Computed values

- Pd2AuCu3 (space group #123), Pt_Pd defect, substitution level 1/8: SevenNet-l3i5 (machine-learned potential) substitution energy 0.00 eV